HfSnO3 (R-3), isolated sheet, 1 layer by MACE-MPA-0 (machine-learned potential) (remark: doubtful: it includes the strain energy of another functional's geometry) => formation energy -2.70 eV atom⁻¹
willemite-II Si3N4, neutral vacant Si site, 28-atom cell by PBE => average outward relaxation of the first-neighbor shell around the defect 0.137 Å, maximum host-atom displacement Δr_max 0.165 Å
HfWN2 (P-6m2) by PBEsol => density of states within about 0.2 eV of the Fermi energy 0.168 states/eV per atom, Fermi velocity averaged over the Fermi surface 2.813 10⁵ m/s
AlGaAsSb (P3m1), neutral As-on-Sb antisite defect, under -2% of biaxial strain in the (0001) plane (on the ordered crystal's own axes), 36-atom cell by PBE0@PBE => calculated maximum gap around the Fermi energy 1.953 eV, calculated E_gap (HOMO-LUMO) 1.953 eV
FeCu4Al5 (P4/mmm) by PBEsol => length of lattice vector a 2.919 Å, unit-cell parameter c 14.73 Å
MgCu2O3 (Pmmn), (010) surface, 4.8 Å film by PBE => work function Φ 5.54 eV
EuZn2PAs (P3m1), (11-20) surface, 6.1 Å film by r2SCAN => net spin moment 1.40 μB per atom
WN2 (P63/mmc), (11-20) surface, 5.9 Å film by PBE => work function Φ 3.93 eV